Simulation summary

(110) ZnF<sub>2</sub> with one additional ZnF<sub>2</sub> unit, added Zn atom (originally bonded to 5 F) carrying 1 OCH3 (the surface has 1 F fewer), periodic surface cell, 1.65 nm² in area | r2SCAN+rVV10 | atomic charge of Zn from Bader analysis 1.44 e | combined Bader charge of the ligands -0.60 e | distance the Zn atom is displaced outwards 0.01 Å | minimum Zn-surface bond length 1.93 Å | no. of Zn-surface bonds left 4